layered perovskite Sr2MoO4 in I4/mmm, tetragonal
functional: LAK
density of states within about 0.2 eV of the Fermi level: 0.344 states/eV per atom

HfTiN2 in P4/mmm
functional: PET-OMat-S (machine-learned potential)
shear modulus (Hill average): 141.1 GPa
Young's modulus (Hill average): 358.7 GPa
elastic constant C11: 443.4 GPa
elastic constant C12: 208.1 GPa
elastic constant C13: 130.1 GPa
elastic constant C33: 526.5 GPa

TaW2MoSe8 in P3m1, -3.6% biaxial strain in the (0001) plane
functional: GFN1-xTB (tight binding)
volume: 17.8 Å³/atom

ordered InTe0.5S0.5 in P2/m, monoclinic
functional: PET-MAD-S 1.6 (machine-learned potential)
remark: doubtful: it relaxed to a cell whose proportions differ from the given one's by over 8%
energy relative to the Pmn21 order: 8.151 meV/atom